DFT results

- As3 Ga6 P2 Sb1 (P-4m2), biaxial ε_∥ = +2%, (001) plane: DFT-HSE06 frequency of the lowest Γ-point optical mode (negative values denote imaginary frequencies) 53.03 cm⁻¹
- Ca1 O6 Zn5 (C222): DFT-r2SCAN electron effective mass 0.25 m_0